When the (100) surface plane of monoclinic Pb$_4$CdTe$_5$ in C2/m (15.4 Å film) is calculated with HSE06 hybrid DFT, the E$_{vac}$ − E$_{VBM}$ is 4.8 eV. When the (001) surface plane of monoclinic BaTeO$_4$ in P2$_1$/c (20.3 Å film) is calculated with r2SCAN meta-GGA, the E$_{vac}$ − E$_{VBM}$ is 5.6 eV. We ran HSE06 hybrid DFT on the (001) surface plane of cubic CaTiF$_6$ in Fm$\bar{3}$m (12.3 Å film) and found that its E$_{vac}$ − E$_{VBM}$ is 10.9 eV. When a (001)-oriented film of LaBiO$_4$ (about 10 Å thick (on the ordered crystal's own axes)) is calculated with HLE16, the E$_{vac}$ − E$_{VBM}$ is 7.4 eV.